sublimation 1/3 Al3(C6H18PSi2)3H6(s) → AlC6H20PSi2(g) (C6H18PSi2 has SMILES C[Si](C)(C)[P-][Si](C)(C)C), molecular crystal, space group P63
functional: rev-vdW-DF2
remark: this method missed its lab check on differences between like compounds; probably too high, as the crystal has no thermal expansion or disorder
sublimation entropy at 298 K and 1 bar: 234 J/(mol K)